Simulation summary

| compound | symmetry | method | result |
|---|---|---|---|
| Al₃RuSc₂ | #166 | r²SCAN | Ru–Al nearest-neighbor distance 2.62 Å; Sc–Al nearest-neighbor distance 3.04 Å |
| AlIn₃Au₄Sr₂ | #115 | r²SCAN | Au–Al nearest-neighbor distance 2.70 Å; Au–In nearest-neighbor distance 2.70 Å; Sr–In nearest-neighbor distance 3.55 Å |
| RbNaPuCl6 | P-31c | r²SCAN+rVV10 | Pu–Cl nearest-neighbor distance 2.61 Å; Na–Cl nearest-neighbor distance 2.77 Å; Rb–Cl nearest-neighbor distance 3.23 Å |
| PdAu6In2 | C2/m | r²SCAN | Pd–In nearest-neighbor distance 2.81 Å; Au–In nearest-neighbor distance 2.86 Å; closest Au–Au contact distance 2.89 Å |
| C₄H₅ON₂I | #2 | r²SCAN+rVV10 | H–N nearest-neighbor distance 1.01 Å; C–H nearest-neighbor distance 1.09 Å; C–N nearest-neighbor distance 1.32 Å; C–O nearest-neighbor distance 1.34 Å; closest C–C contact distance 1.36 Å; C–I nearest-neighbor distance 2.06 Å |
| Ru₇Mo | #187 | r²SCAN | closest Ru–Ru contact distance 2.64 Å; Mo–Ru nearest-neighbor distance 2.67 Å |
| BiLa₃K₄O₈ | #166 | r²SCAN | La–O nearest-neighbor distance 2.44 Å; Bi–O nearest-neighbor distance 2.45 Å; K–O nearest-neighbor distance 2.84 Å |
| ordered AgGa₀.₂₅Al₁.₇₅ | #164 | r²SCAN | Ga–Al nearest-neighbor distance 2.74 Å; Ag–Al nearest-neighbor distance 2.77 Å |
| InNi₇Ca₂P₃ | #119 | r²SCAN | Ni–P nearest-neighbor distance 2.18 Å; Ni–In nearest-neighbor distance 2.60 Å; closest Ni–Ni contact distance 2.60 Å; Ca–P nearest-neighbor distance 2.87 Å |
| CuPt₄Mg₅ | #123 | r²SCAN | Mg–Pt nearest-neighbor distance 2.70 Å; Mg–Cu nearest-neighbor distance 2.71 Å |
| SnPdGd | #62 | r²SCAN | Pd–Sn nearest-neighbor distance 2.70 Å; Gd–Pd nearest-neighbor distance 3.11 Å |
| Au₃Ba₂Ge₅ | #72 | r²SCAN | Au–Ge nearest-neighbor distance 2.64 Å; closest Ge–Ge contact distance 2.65 Å; Ba–Ge nearest-neighbor distance 3.47 Å |
| RbPu2F8 | C2/m | r²SCAN+U | Pu–F nearest-neighbor distance 2.30 Å; Rb–F nearest-neighbor distance 2.86 Å |
| KSr2Nb3O9 | P-3m1 | r²SCAN | Nb–O nearest-neighbor distance 2.00 Å; Sr–O nearest-neighbor distance 2.82 Å; K–O nearest-neighbor distance 2.85 Å |
| InFe₂La | #51 | r²SCAN | closest Fe–Fe contact distance 2.50 Å; Fe–In nearest-neighbor distance 2.78 Å; La–Fe nearest-neighbor distance 2.91 Å |
| FeCuFrF₆ | #1 | r²SCAN+U | Cu–F nearest-neighbor distance 1.89 Å; Fe–F nearest-neighbor distance 1.91 Å; Fr–F nearest-neighbor distance 3.09 Å |